Calculated properties

| formula | symmetry | case | method | remark | result |
|---|---|---|---|---|---|
| BaYCuFeO5 | P4mm | couplings: orders-hse06, transition: Néel, kelvin: 300 | UppASD on a fit to orders in HSE06 | - | frequency of the highest magnons at 300 K 69.6 THz; width of the highest magnons' line at 300 K 3.9 THz; Néel temperature that the spin dynamics takes 688 K |
| erbium iron boride (ErFe3B2) | P6/mmm | - | r2SCAN | - | bulk modulus 154 GPa |
| niobium silicide (Nb6Si) | C2/m | - | r2SCAN | - | volume 17.4 Å³/atom |
| intermetallic HfNbMn3Al (10-10) surface | P6_3mc | - | r2SCAN | - | work function 4.07 eV |
| lithium titanium carbide (Li13Ti15C135) | Cmmm | - | r2SCAN | - | volume 9.3 Å³/atom |
| calcium copper oxide (Ca3Cu4O7) | Cmmm | - | r²SCAN linear response | - | magnon speed by linear response 190.9 km/s |
| Ca3FeRhO6 | R-3c | - | r²SCAN+U | - | shear modulus 67 GPa; Young's modulus 174 GPa |
| Ti7Mn8AlH2 | P4/mmm | - | r2SCAN | - | bulk modulus 63 GPa |
| Ni10Co7Fe6Si7O40 | P1 | - | r2SCAN | - | density 5.28 g/cm³; energy above competing phases 34 meV/atom; cohesive energy 5.45 eV/atom |
| GdSbO3 | P2_1/m | - | HSE06 | - | calculated band gap 2.85 eV |
| mercury zinc arsenide (HgZnAs4) | P1 | - | r²SCAN+rVV10 | - | net magnetic moment 0.00 μB/atom |
| niobium tungsten cobalt boride (NbW2CoB3) | Cmcm | - | r2SCAN | - | density 12.48 g/cm³; cohesive energy 7.05 eV/atom; states at Fermi level 0.471 per eV per atom |
| Li2SiTeO6 | R3 | - | r2SCAN | - | volume 9.8 Å³/atom |
| vanadium(III) oxyfluoride (VOF) | P2_12_12_1 | - | r²SCAN+U | - | largest atomic moment 1.54 μB; magnetisation 0.77 T; lead of parallel spins over the best other order 54 meV per magnetic atom |
| MoBr4Cl | P-1 | - | r²SCAN+U+rVV10 | - | net magnetic moment 0.17 μB/atom |
| Rh2VGe | I4/mmm | - | r2SCAN | the magnetic order is undecided | net magnetic moment 0.35 μB/atom |